Computed values

Crystal, System, Method, Remark, Energy relative to bulk rutile (P42/mnm) and isolated HF at 0 K [meV per cation]
6-cation-layer rutile (P42/mnm) TiO2(100) slab in vacuum, 5 adsorbed HF per face in a 2×2 cell (54 Å²), r2SCAN+rVV10, not checked against measurements; these methods wrongly put other TiO2 phases below rutile, -245.5